Computed values

| Compound | Symmetry | Case | Theory | Remark | Result |
|---|---|---|---|---|---|
| InGa4AlP6 | Pmm2 | Sn substituting for Ga (site 2 of 4), 1 in 8 | r²SCAN | - | lattice constant a 3.940 Å; b-axis length 3.933 Å; c-axis lattice parameter 16.75 Å; avg. dopant–NN distance (4 neighbors) 2.540 Å; relative change in volume per atom 2.228 % |
| IrMnHf₂ | No. 123 | - | r²SCAN | - | lattice constant a 3.197 Å; c-axis lattice parameter 6.412 Å; theoretical density 15.31 g/cc; mean nearest-neighbor separation 2.748 Å; minimum nearest-neighbour distance 2.724 Å |
| Sr2Rh4ZnGa3 | C222 | - | r²SCAN | - | lattice constant a 6.162 Å; b-axis length 6.168 Å; c-axis lattice parameter 9.958 Å |
| cation-ordered rock-salt NbLi₃O₄ | - | Fe_Nb, 1 out of 4 | HSE06 | - | lattice constant a 8.309 Å; avg. dopant–NN distance (3 neighbors) 1.750 Å; relative change in volume per atom -2.820 % |
| Sn₄AuPd₂ | No. 12 | - | r²SCAN | - | lattice constant a 13.11 Å; b-axis length 4.020 Å; c-axis lattice parameter 6.704 Å; theoretical density 9.460 g/cc; mean nearest-neighbor separation 2.710 Å; angle between the a and c axes of the conventional cell 118.5 deg |
| Pt₅CaSb | No. 2 | Sn_Sb, 1 out of 6 | PBEsol | doubtful: the cells may differ in a second way, such as a distortion that only some of them made, so their differences needn't come from the stated change | lattice constant a 5.319 Å; b-axis length 5.298 Å; c-axis lattice parameter 10.65 Å |
| WAgCu | - | (100) film, about 11 Å thick | PBEsol | - | lattice constant a 2.720 Å; b-axis length 11.73 Å; mean nearest-neighbor separation 2.573 Å; vertical height h between the lowest and highest atoms 9.594 Å |
| hexagonal Ga₂S₃ | - | Li_Ga (site 1 of 2), 1 out of 12 | r²SCAN | - | lattice constant a 6.517 Å; c-axis lattice parameter 18.01 Å; avg. dopant–NN distance (4 neighbors) 2.508 Å; relative change in volume per atom 0.145 % |
| ZnSr₂O₂I₂ | No. 12 | Al_Zn, 1 out of 6 | HSE06 | - | lattice constant a 11.59 Å; b-axis length 4.175 Å; c-axis lattice parameter 8.704 Å; avg. dopant–NN distance (2 neighbors) 1.720 Å; relative change in volume per atom 0.976 % |
| Cu₉Ag | No. 65 | - | r²SCAN | - | lattice constant a 3.653 Å; b-axis length 18.07 Å; c-axis lattice parameter 3.652 Å |
| BiPtRaO₆ | No. 149 | - | r²SCAN | - | lattice constant a 5.456 Å; c-axis lattice parameter 5.954 Å |
| MnMg₂I₆ | - | atomically thin sheet | r²SCAN | - | lattice constant a 7.233 Å; vertical height h between the lowest and highest atoms 3.324 Å |